Calculations on a bilayer of WSSe (S-W-Se from the bottom) on WSSe (Se-W-S from the bottom) sliding from AbA BcB to AbA CaC stacking (at -4% biaxial strain, sites lettered from the bottom, anions in capitals) with DFT (LDA) (remark: not checked against measurements) yield a 2D elastic constant C11 of one layer of 199.5 N/m and a 2D elastic constant C12 of one layer of 35.3 N/m.